{"formula": "Sc6Sb5As", "sg": "No. 12", "xc": "DFT-r2SCAN", "PDOS(E_F) of scandium 3d orbitals per eV per atom of Sc": 0.19, "PDOS(E_F) of antimony 5s orbitals per eV per atom of Sb": 0.001, "PDOS(E_F) of antimony 5p orbitals per eV per atom of Sb": 0.088, "PDOS(E_F) of arsenic 4s orbitals per eV per atom of As": 0.001, "PDOS(E_F) of arsenic 4p orbitals per eV per atom of As": 0.051}
{"formula": "Cu3ScTe3", "sg": "No. 148", "xc": "DFT-r2SCAN", "electron effective mass in the ab plane [m_e]": 1.1, "electron effective mass along [001] [m_e]": 1.1}